{"formula": "Pd5Ag2Au", "sg": "Cmmm", "xc": "rVV10", "remark": "doubtful: it includes the strain energy of another functional's geometry", "mixing energy relative to Pd₅Ag₃ and Pd₅Au₃ in the Cmmm structure [meV atom⁻¹]": -2.655}